Q: What does ωB97M-V/SMD//B3LYP-D4 with no outer waters give for the ligand exchange reaction [VF2(H2O)4]⁺ + F⁻ → [VF3(H2O)3] + H2O in water (remark: this method missed its lab check; the method's mean absolute error on like measurements is 8.1 log units)?
A: The log10 of the binding constant at 25 °C is 19.0 and the standard Gibbs energy of reaction at 25 °C is -108.2 kJ/mol.

Q: What does PBE0-D3(BJ)/SMD//B3LYP-D4 with no outer waters give for the aqueous-phase ligand exchange [Fe(H2O)6]²⁺ + C6H5O7³⁻ → [Fe(C6H5O7)(H2O)3]⁻ + 3 H2O (ligand, in any protonation state: citrate) (remark: the same calculation in ωB97M-V/SMD missed its lab check; the method's mean absolute error on like measurements is 8.8 log units)?
A: The log10 of the binding constant at 25 °C is 20.4.

Task: estimate the PBE0-D3(BJ)/SMD//B3LYP-D4 with no outer waters result for [Mg(H2O)6]²⁺ + NH3 ⇌ [Mg(NH3)(H2O)5]²⁺ + H2O in water (remark: the same calculation in ωB97M-V/SMD missed its lab check; the method's mean absolute error on like measurements is 8.8 log units).
Answer: log10 of the binding constant at 25 °C 2.3

Task: estimate the ωB97M-V/SMD//B3LYP-D4 with 12 explicit outer waters result for the aqueous equilibrium [WF5(H2O)] + F⁻ ⇌ [WF6]⁻ + H2O (remark: this method missed its lab check; the method's mean absolute error on like measurements is 1.8 log units; a species often fell apart among outer waters).
Answer: log10 of the binding constant at 25 °C 3.1 and standard Gibbs energy of reaction at 25 °C -17.7 kJ/mol

Task: estimate the r2SCAN-D4/SMD//B3LYP-D4 with 12 explicit outer waters result for the binding of the NCS⁻ anion to [Ni(H2O)6]²⁺ yielding [Ni(NCS)(H2O)5]⁺ + H2O in water (ligand, in any protonation state: thiocyanate) (remark: the same calculation in ωB97M-V/SMD missed its lab check; the method's mean absolute error on like measurements is 1.9 log units).
Answer: log10 of the binding constant at 25 °C 4.5

Task: estimate the LC-ωPBE-D3(BJ)/SMD//B3LYP-D4 with no outer waters result for the aqueous equilibrium [Sc(H2O)7]³⁺ + C2H4NO2⁻ ⇌ [Sc(C2H5NO2)(OH)(H2O)4]²⁺ + 2 H2O (ligand, in any protonation state: glycinate) (remark: the same calculation in ωB97M-V/SMD missed its lab check; the method's mean absolute error on like measurements is 8.8 log units).
Answer: log10 of the binding constant at 25 °C 18.5

Q: What does ωB97M-V/SMD//B3LYP-D4 with 12 explicit outer waters give for the formation of [Fe(C4H4O5)(H2O)4]⁺ from [Fe(H2O)6]³⁺ and C4H4O5²⁻ in aqueous solution with release of 2 H2O (ligand, in any protonation state: L-malate) (remark: this method missed its lab check; the method's mean absolute error on like measurements is 1.8 log units)?
A: The log10 of the binding constant at 25 °C is 10.9 and the standard Gibbs energy of reaction at 25 °C is -62.1 kJ/mol.

Task: estimate the ωB97M-V/C-PCM//B3LYP-D4 with no outer waters result for the aqueous equilibrium [Co(H2O)6]³⁺ + C2H6O7P2²⁻ ⇌ [Co(C2H6O7P2)(H2O)4]⁺ + 2 H2O (ligand, in any protonation state: 1-hydroxyethane-1,1-diphosphonate) (remark: the same calculation in ωB97M-V/SMD missed its lab check).
Answer: log10 of the binding constant at 25 °C 45.5

Q: What does ωB97M-V/C-PCM//B3LYP-D4 with no outer waters give for the binding of the C2H3O2⁻ anion to [Pt(H2O)4]²⁺ yielding [Pt(C2H3O2)(H2O)3]⁺ + H2O in water (ligand, in any protonation state: acetate) (remark: the same calculation in ωB97M-V/SMD missed its lab check)?
A: The log10 of the binding constant at 25 °C is 24.3.

Task: estimate the ωB97M-V/SMD//B3LYP-D4 with no outer waters result for the formation of [Au(C3H4N2)(OH)] from [Au(H2O)2]⁺ and C3H3N2⁻ in aqueous solution with loss of H2O (ligand, in any protonation state: imidazole) (remark: this method missed its lab check; the method's mean absolute error on like measurements is 8.1 log units).
Answer: log10 of the binding constant at 25 °C 27.0 and standard Gibbs energy of reaction at 25 °C -154.4 kJ/mol

Q: What does r2SCAN-D4/SMD//B3LYP-D4 with no outer waters give for the binding of C2H8N2 to [Fe(C2H9N2)(OH)(H2O)4]³⁺ in water to give [Fe(C2H8N2)2(H2O)2]³⁺ and 3 H2O (ligand, in any protonation state: ethylenediamine) (remark: the same calculation in ωB97M-V/SMD missed its lab check; the method's mean absolute error on like measurements is 8.8 log units)?
A: The log10 of the binding constant at 25 °C is 9.9.

Task: estimate the ωB97M-V/SMD//B3LYP-D4 with 12 explicit outer waters plus a DLPNO-CCSD(T) correction found without them result for the reaction [ZnCl3(H2O)]⁻ + Cl⁻ ⇌ [ZnCl4]²⁻ + H2O in aqueous solution (remark: the same calculation in ωB97M-V/SMD missed its lab check; the method's mean absolute error on like measurements is 2.3 log units).
Answer: log10 of the binding constant at 25 °C -1.3

Q: What does PBE0-D3(BJ)/SMD//B3LYP-D4 with no outer waters give for the aqueous equilibrium [Ag(S2O3)(H2O)]⁻ + S2O3²⁻ ⇌ [Ag(S2O3)2]³⁻ + H2O (ligand, in any protonation state: thiosulfate) (remark: the same calculation in ωB97M-V/SMD missed its lab check; the method's mean absolute error on like measurements is 8.8 log units)?
A: The log10 of the binding constant at 25 °C is 12.5.

Q: What does PBE0-D3(BJ)/SMD//B3LYP-D4 with 12 explicit outer waters give for the formation of [PbCl2(H2O)] from [PbCl(H2O)3]⁺ and Cl⁻ in aqueous solution with release of 2 H2O (remark: the same calculation in ωB97M-V/SMD missed its lab check; the method's mean absolute error on like measurements is 2.2 log units)?
A: The log10 of the binding constant at 25 °C is -0.6.

Task: estimate the ωB97M-V/C-PCM//B3LYP-D4 with no outer waters result for the formation of [YF(H2O)7]²⁺ from [Y(H2O)8]³⁺ and F⁻ in aqueous solution with release of H2O (remark: the same calculation in ωB97M-V/SMD missed its lab check).
Answer: log10 of the binding constant at 25 °C 23.3

Q: What does ωB97M-V/C-PCM//B3LYP-D4 with no outer waters give for the formation of [HfF4(H2O)2] from [HfF3(H2O)5]⁺ and F⁻ in aqueous solution with release of 3 H2O (remark: the same calculation in ωB97M-V/SMD missed its lab check; a structure keeps a stray imaginary mode)?
A: The log10 of the binding constant at 25 °C is 25.0.

Task: estimate the r2SCAN-D4/SMD//B3LYP-D4 with 12 explicit outer waters result for the aqueous equilibrium [HfCl(H2O)7]³⁺ + Cl⁻ ⇌ [HfCl2(H2O)5]²⁺ + 2 H2O (remark: the same calculation in ωB97M-V/SMD missed its lab check; the method's mean absolute error on like measurements is 1.9 log units).
Answer: log10 of the binding constant at 25 °C 1.4

Task: estimate the ωB97M-V/SMD//B3LYP-D4 with no outer waters result for the conversion of [CeF4(H2O)4] to [CeF5(H2O)2]⁻ in water by uptake of one F⁻ ion and loss of 2 H2O (remark: this method missed its lab check; the method's mean absolute error on like measurements is 8.1 log units).
Answer: log10 of the binding constant at 25 °C 17.5 and standard Gibbs energy of reaction at 25 °C -99.7 kJ/mol

Q: What does r2SCAN-D4/SMD//B3LYP-D4 with 12 explicit outer waters give for the aqueous equilibrium [HfF6]²⁻ + F⁻ ⇌ [HfF7]³⁻ (remark: the same calculation in ωB97M-V/SMD missed its lab check; the method's mean absolute error on like measurements is 1.9 log units)?
A: The log10 of the binding constant at 25 °C is -3.5.

Q: What does ωB97M-V/SMD//B3LYP-D4 with 12 explicit outer waters plus a DLPNO-CCSD(T) correction found without them give for the aqueous equilibrium [Ag(NH3)3]⁺ + NH3 ⇌ [Ag(NH3)4]⁺ (remark: the same calculation in ωB97M-V/SMD missed its lab check; the method's mean absolute error on like measurements is 2.3 log units; a species often fell apart among outer waters)?
A: The log10 of the binding constant at 25 °C is -0.6.

Task: estimate the ωB97M-V/SMD//B3LYP-D4 with 12 explicit outer waters plus a DLPNO-CCSD(T) correction found without them result for the reaction of [Y(H2O)8]³⁺ with NH2OH in water to yield [Y(NH2OH)(H2O)7]³⁺ and H2O (ligand, in any protonation state: hydroxylamine) (remark: the same calculation in ωB97M-V/SMD missed its lab check; the method's mean absolute error on like measurements is 2.3 log units).
Answer: log10 of the binding constant at 25 °C 3.4

Q: What does r2SCAN-D4/SMD//B3LYP-D4 with no outer waters give for [Co(C3H4N2)(H2O)5]²⁺ + C3H4N2 ⇌ [Co(C3H4N2)2(H2O)4]²⁺ + H2O in water (ligand, in any protonation state: pyrazole) (remark: the same calculation in ωB97M-V/SMD missed its lab check; the method's mean absolute error on like measurements is 8.8 log units)?
A: The log10 of the binding constant at 25 °C is 1.7.

Task: estimate the PBE0-D3(BJ)/SMD//B3LYP-D4 with no outer waters result for the reaction of [Ru(NH2OH)2(H2O)4]³⁺ with NH2OH in water to yield [Ru(NH2OH)3(H2O)3]³⁺ and H2O (ligand, in any protonation state: hydroxylamine) (remark: the same calculation in ωB97M-V/SMD missed its lab check; the method's mean absolute error on like measurements is 8.8 log units).
Answer: log10 of the binding constant at 25 °C 9.2

Task: estimate the PBE0-D3(BJ)/SMD//B3LYP-D4 with 12 explicit outer waters result for the ligand substitution [Ru(H2O)6]³⁺ + C3H6NO3⁻ → [Ru(C3H6NO3)(H2O)4]²⁺ + 2 H2O in water (ligand, in any protonation state: L-serinate) (remark: the same calculation in ωB97M-V/SMD missed its lab check; the method's mean absolute error on like measurements is 2.2 log units).
Answer: log10 of the binding constant at 25 °C 14.7